Simulation summary

monoclinic ZrO2 in P21/c, C on O's site next to Mg on Zr's site, charge -1, spin 1/2, on the O site with 3 Zr at a mean 2.09 Å, about C1 symmetry, nucleus: Mg with 6 O at 2.03 to 2.43 Å and 1 C at 2.50 Å, part of the defect, 2.5 Å from the atom with the most spin by PBEsol on HSE06 geometries (remark: this charge is never the stable one) → ²⁵Mg NQCC -4.36 MHz, N↑ − N↓ in the atom's Voronoi cell 0.003 electrons
Mo3Si in Pm-3n, La on Mo's site by optB86b-vdW on r2SCAN geometries (remark: not checked against measurements) → solution energy of La relative to bulk La and bulk Mo 3.51 eV
one Mg adatom on a diamond(111) surface whose top C atoms each carry one H by HSE06//r2SCAN+rVV10 (remark: the same calculation in r2SCAN+rVV10 missed its lab check on barriers; a barrier under about 0.01 eV isn't resolved) → E_d (hopping, easiest direction) 0.003 eV
Si(OEt)4 adsorbed on bare Ta(110), coverage 0.81 per nm², intact by r2SCAN+rVV10 (remark: at best metastable, as a reacted form is lower in r2SCAN+rVV10) → closest bonding distance of adsorbate O to surface Ta 2.09 Å, largest change in d(Si–O) from the free to the adsorbed molecule 0.191 Å, largest change in d(C–O) from the free to the adsorbed molecule 0.027 Å, largest change in d(C–H) from the free to the adsorbed molecule 0.012 Å